Computed values

[DFT (LDA)] Ca4I5Cl3 (Cm) (remark: doubtful: it includes the strain energy of another functional's geometry): CaI₂–CaCl₂ mixing energy (R3̄m endmembers as reference) = 14.21 meV per atom